Computed values

formula; symmetry; theory; remark; result
Al2AuPt3Y2; P3m1, no. 156; PET-OMat-S (machine-learned potential); -; "c44 48.72 GPa; ν_VRH 0.327; isotropic aggregate VP 4.083 km s⁻¹; speed of sound (shear waves, polycrystal) 2.068 km s⁻¹; θD^el 257.4 K"
Ga2GeS; I-42d, no. 122; MACE-MPA-0 (machine-learned potential); -; "c44 27.42 GPa; ν_VRH 0.324; isotropic aggregate VP 4.446 km s⁻¹; speed of sound (shear waves, polycrystal) 2.268 km s⁻¹; θD^el 266.9 K"
K2CaMgAs2; P-4m2; PET-OMat-S (machine-learned potential); -; "c44 10.33 GPa; ν_VRH 0.249; isotropic aggregate VP 4.048 km s⁻¹; speed of sound (shear waves, polycrystal) 2.341 km s⁻¹; θD^el 247.6 K"
AuCaMgSi2; I-4m2, no. 119; PET-MAD-S 1.6 (machine-learned potential); -; "c44 45.82 GPa; ν_VRH 0.260; isotropic aggregate VP 4.917 km s⁻¹; speed of sound (shear waves, polycrystal) 2.799 km s⁻¹; θD^el 344.6 K"
ordered Cd0.8Hg0.2Se0.2Te0.8; I-4, no. 82; PET-MAD-S 1.6 (machine-learned potential); -; "c44 18.78 GPa; ν_VRH 0.353; isotropic aggregate VP 3.065 km s⁻¹; speed of sound (shear waves, polycrystal) 1.462 km s⁻¹; θD^el 151.2 K"
AgAsCaS4; I-4, no. 82; MACE-MPA-0 (machine-learned potential); -; "c44 2.56 GPa; ν_VRH 0.384; isotropic aggregate VP 2.997 km s⁻¹; speed of sound (shear waves, polycrystal) 1.301 km s⁻¹; θD^el 147.3 K"
CuNi2InSb; P3m1; PET-OMat-S (machine-learned potential); -; "c44 44.34 GPa; ν_VRH 0.322; isotropic aggregate VP 4.480 km s⁻¹; speed of sound (shear waves, polycrystal) 2.296 km s⁻¹; θD^el 302.4 K"
AgCuHgS4Si; I-4, no. 82; PET-MAD-S 1.6 (machine-learned potential); -; "c44 28.96 GPa; ν_VRH 0.356; isotropic aggregate VP 4.239 km s⁻¹; speed of sound (shear waves, polycrystal) 2.004 km s⁻¹; θD^el 244.3 K"
BaAuZnGe2; I4mm; MACE-MPA-0 (machine-learned potential); -; "c44 31.51 GPa; ν_VRH 0.316; isotropic aggregate VP 3.387 km s⁻¹; speed of sound (shear waves, polycrystal) 1.757 km s⁻¹; θD^el 205.2 K"
LiScSe2; R3m, no. 160; optB88-vdW; -; c44 -2.85 GPa
CoCrFe4; F-43m, no. 216; GGA-PBEsol; doubtful; "c44 149.0 GPa; largest local spin magnetic moment μ_spin 2.064 μ_B; ν_VRH 0.228; isotropic aggregate VP 6.610 km s⁻¹; speed of sound (shear waves, polycrystal) 3.925 km s⁻¹; θD^el 581.2 K"
SrYZn2Si2; P-3m1; MACE-MPA-0 (machine-learned potential); -; "c44 41.38 GPa; ν_VRH 0.212; isotropic aggregate VP 5.185 km s⁻¹; speed of sound (shear waves, polycrystal) 3.135 km s⁻¹; θD^el 369.8 K"